{"formula": "Mg17Eu2", "sg": "P63/mmc, No. 194", "xc": "DFT (r2SCAN)", "mean Bader basin volume (Eu) [Å³]": 26.8, "mean Bader basin volume (Mg) [Å³]": 19.4}
{"formula": "ZnSc2B2", "sg": "Cmmm, No. 65", "xc": "DFT (r2SCAN)", "mean Bader basin volume (Sc) [Å³]": 10.6, "mean Bader basin volume (Zn) [Å³]": 21.4, "mean Bader basin volume (B) [Å³]": 12.3}
{"formula": "CrFe2O5", "sg": "C2/c, No. 15", "xc": "r2SCAN+U", "mean Bader basin volume (Fe) [Å³]": 7.7, "mean Bader basin volume (Cr) [Å³]": 6.8, "mean Bader basin volume (O) [Å³]": 11.8}
{"formula": "Sn4Pt2Ru", "sg": "R-3m, No. 166", "xc": "DFT (r2SCAN)", "mean Bader basin volume (Ru) [Å³]": 19.3, "mean Bader basin volume (Pt) [Å³]": 23.7, "mean Bader basin volume (Sn) [Å³]": 19.9}
{"formula": "Ga2FeTi2", "sg": "I41/amd, No. 141", "xc": "DFT (r2SCAN)", "mean Bader basin volume (Ti) [Å³]": 11.1, "mean Bader basin volume (Fe) [Å³]": 16.0, "mean Bader basin volume (Ga) [Å³]": 18.9}
{"formula": "HgTl2TeSe", "sg": "P21/m, No. 11", "xc": "r2SCAN+rVV10", "mean Bader basin volume (Tl) [Å³]": 30.6, "mean Bader basin volume (Hg) [Å³]": 25.0, "mean Bader basin volume (Te) [Å³]": 37.3, "mean Bader basin volume (Se) [Å³]": 31.7}
{"formula": "MgCd3C4O12", "sg": "R-3, No. 148", "xc": "DFT (r2SCAN)", "mean Bader basin volume (Mg) [Å³]": 4.8, "mean Bader basin volume (Cd) [Å³]": 14.1, "mean Bader basin volume (C) [Å³]": 3.0, "mean Bader basin volume (O) [Å³]": 13.2}
{"formula": "Nb4GaC2", "sg": "Cmcm", "xc": "DFT (r2SCAN)", "mean Bader basin volume (Nb) [Å³]": 13.8, "mean Bader basin volume (Ga) [Å³]": 18.5, "mean Bader basin volume (C) [Å³]": 11.9}